{"formula": "C8H2I4O4", "sg": "C2/m", "case": "4.5 GPa", "xc": "rVV10", "cell volume per atom [Å^3/atom]": 15.2}
{"formula": "Mn3N", "sg": "P6_322", "xc": "PBEsol+SOC", "density of states within about 0.2 eV of the Fermi energy [states/eV per atom]": 1.267, "largest atomic spin magnetic moment [μ_B]": 0.861, "maximum magnitude of the site-projected orbital moment [μ_B]": 0.008}
{"formula": "RhNi6Ag", "sg": "P4/mmm", "xc": "PET-OMat-S (machine-learned potential)", "remark": "without LO-TO splitting", "top zone-centre optical mode [cm^-1]": 263}
{"formula": "ordered Si0.5Sn0.5", "sg": "F-43m", "xc": "GFN1-xTB (tight binding)", "remark": "without LO-TO splitting", "top zone-centre optical mode [cm^-1]": 359}
{"formula": "Lu2SSe2", "sg": "C2", "xc": "DFT-PBEsol", "remark": "doubtful: it relaxed to a cell whose proportions differ from the given one's by over 8%", "electron band mass [m₀]": 0.34}
{"formula": "ZrV2C", "sg": "Cmcm", "xc": "MACE-MPA-0 (machine-learned potential)", "arithmetic mean of the Voigt and Reuss shear moduli [GPa]": 72.38, "Young's modulus E in the Hill approximation [GPa]": 192.4, "polycrystalline Poisson's ratio ν (Hill average)": 0.329, "longitudinal wave speed cL in a polycrystal [km/s]": 6.556, "aggregate shear-wave velocity VS [km/s]": 3.308, "elastic-constant Debye temperature TD [K]": 471.2}
{"formula": "Cu3FePdNi3", "sg": "P4mm", "xc": "hybrid DFT (HSE06)", "remark": "doubtful: the cell isn't fully relaxed", "density of states within about 0.2 eV of the Fermi energy [states/eV per atom]": 0.308, "spin polarisation in the vicinity of the Fermi level [%]": -26.46, "largest atomic spin magnetic moment [μ_B]": 3.579}
{"formula": "Co9AgCu2", "sg": "P-1", "case": "(001) plane strained biaxially by -0.5%", "xc": "EAM (force field)", "total energy per atom referenced to zero strain [meV/atom]": 0.320, "mean in-plane normal stress in the tension-positive convention [GPa]": -0.848}
{"formula": "VMo2O8", "sg": "P-3m1", "xc": "MACE-MPA-0 (machine-learned potential)", "remark": "doubtful: it relaxed to a cell whose proportions differ from the given one's by over 8%", "arithmetic mean of the Voigt and Reuss shear moduli [GPa]": 15.42, "Young's modulus E in the Hill approximation [GPa]": 37.00, "polycrystalline Poisson's ratio ν (Hill average)": 0.200, "longitudinal wave speed cL in a polycrystal [km/s]": 3.631, "aggregate shear-wave velocity VS [km/s]": 2.224, "elastic-constant Debye temperature TD [K]": 279.1}
{"formula": "Cd3Zn5S6Te2", "sg": "P3m1", "case": "(0001) plane strained biaxially by -1.6%", "xc": "DFT (r2SCAN)", "theoretical bandgap energy [eV]": 0.60}
{"formula": "K5H4F", "sg": "R-3m", "xc": "vdW-DF", "theoretical minimum vertical band gap [eV]": 3.826}
{"formula": "CaAgTeF", "sg": "P4/nmm", "case": "[001] axis strained uniaxially by +1%", "xc": "PET-MAD-S 1.6 (machine-learned potential)", "total energy per atom referenced to zero strain [meV/atom]": 0.319, "uniaxial stress (tension positive) [GPa]": 0.488}